DFT results

Compound & Space group & Functional & Remark & Formation energy per atom [eV/atom] \\
\hline
Cu3TaSe3Te & R3m & PBEsol & - & -0.41 \\
Sr$_{2}$MnZnO$_{2}$Te$_{2}$ & No. 8 & HSE06 & - & -1.79 \\
CuZnGaSe$_{3}$ & No. 8 & r2SCAN+D4 & doubtful: it includes the strain energy of another functional's geometry & -0.64 \\
Cs$_{2}$SnCl$_{5}$I & No. 107 & AM05 & - & -1.59 \\